r²SCAN run on monoclinic Sr2Au2Sn [C2/c] finished: bare plasma frequency ω_pl = 2.54 eV, square root of the mean-square Fermi velocity = 5.59 ×10⁵ m/s, electrical resistivity times electron MFP = 46.0 ×10⁻¹⁶ Ω m², ω_p,min = 1.77 eV, maximum plasma frequency = 3.37 eV, ρλ product along the best axis = 27.9 ×10⁻¹⁶ Ω m²
r²SCAN run on monoclinic VMo2Pd8 [C2/m] finished: bare plasma frequency ω_pl = 2.22 eV, square root of the mean-square Fermi velocity = 1.89 ×10⁵ m/s, electrical resistivity times electron MFP = 21.0 ×10⁻¹⁶ Ω m², ω_p,min = 2.06 eV, maximum plasma frequency = 2.44 eV, ρλ product along the best axis = 18.1 ×10⁻¹⁶ Ω m²
r²SCAN run on monoclinic Sc2RuGeSi [C2/m] finished: bare plasma frequency ω_pl = 2.02 eV, square root of the mean-square Fermi velocity = 2.29 ×10⁵ m/s, electrical resistivity times electron MFP = 30.2 ×10⁻¹⁶ Ω m², ω_p,min = 1.61 eV, maximum plasma frequency = 2.38 eV, ρλ product along the best axis = 21.2 ×10⁻¹⁶ Ω m²
r²SCAN run on Ta2MnRh [P4/mmm] finished: bare plasma frequency ω_pl = 4.87 eV, square root of the mean-square Fermi velocity = 4.77 ×10⁵ m/s, electrical resistivity times electron MFP = 10.3 ×10⁻¹⁶ Ω m², ω_p,min = 4.02 eV, maximum plasma frequency = 5.25 eV, ρλ product along the best axis = 8.79 ×10⁻¹⁶ Ω m²
r²SCAN run on orthorhombic LaAgZn2 [Cmcm] finished: bare plasma frequency ω_pl = 3.84 eV, square root of the mean-square Fermi velocity = 4.45 ×10⁵ m/s, electrical resistivity times electron MFP = 15.9 ×10⁻¹⁶ Ω m², ω_p,min = 3.38 eV, maximum plasma frequency = 4.08 eV, ρλ product along the best axis = 14.4 ×10⁻¹⁶ Ω m²
r²SCAN run on Zr3Co8Zn [R3m] finished: bare plasma frequency ω_pl = 2.75 eV, square root of the mean-square Fermi velocity = 1.95 ×10⁵ m/s, electrical resistivity times electron MFP = 16.5 ×10⁻¹⁶ Ω m², ω_p,min = 2.67 eV, maximum plasma frequency = 2.79 eV, ρλ product along the best axis = 16.1 ×10⁻¹⁶ Ω m²
r²SCAN run on NdAu2In [Fm-3m] finished: bare plasma frequency ω_pl = 5.88 eV, square root of the mean-square Fermi velocity = 8.94 ×10⁵ m/s, electrical resistivity times electron MFP = 13.2 ×10⁻¹⁶ Ω m²
r²SCAN run on tetragonal Er5Au2Bi [I4/mcm] finished: bare plasma frequency ω_pl = 2.18 eV, square root of the mean-square Fermi velocity = 2.42 ×10⁵ m/s, electrical resistivity times electron MFP = 27.5 ×10⁻¹⁶ Ω m², ω_p,min = 1.95 eV, maximum plasma frequency = 2.58 eV, ρλ product along the best axis = 21.5 ×10⁻¹⁶ Ω m²
r2SCAN+rVV10 run on monoclinic Ra2NiSb2 [C2/m] finished: bare plasma frequency ω_pl = 1.89 eV, square root of the mean-square Fermi velocity = 2.59 ×10⁵ m/s, electrical resistivity times electron MFP = 41.1 ×10⁻¹⁶ Ω m², ω_p,min = 0.75 eV, maximum plasma frequency = 2.91 eV, ρλ product along the best axis = 20.9 ×10⁻¹⁶ Ω m²
r²SCAN run on tetragonal Ca2Sc2Sb2O [I4/mmm] finished: bare plasma frequency ω_pl = 2.03 eV, square root of the mean-square Fermi velocity = 2.77 ×10⁵ m/s, electrical resistivity times electron MFP = 36.1 ×10⁻¹⁶ Ω m², ω_p,min = 1.16 eV, maximum plasma frequency = 2.34 eV, ρλ product along the best axis = 28.1 ×10⁻¹⁶ Ω m²
r²SCAN run on orthorhombic ZrAgAl [Pnma] finished: bare plasma frequency ω_pl = 1.93 eV, square root of the mean-square Fermi velocity = 2.75 ×10⁵ m/s, electrical resistivity times electron MFP = 39.6 ×10⁻¹⁶ Ω m², ω_p,min = 1.83 eV, maximum plasma frequency = 2.09 eV, ρλ product along the best axis = 36.7 ×10⁻¹⁶ Ω m²
r²SCAN run on Mg4Ag15Al [P4/mmm] finished: bare plasma frequency ω_pl = 7.79 eV, square root of the mean-square Fermi velocity = 12.0 ×10⁵ m/s, electrical resistivity times electron MFP = 10.0 ×10⁻¹⁶ Ω m², ω_p,min = 7.72 eV, maximum plasma frequency = 7.82 eV, ρλ product along the best axis = 9.80 ×10⁻¹⁶ Ω m²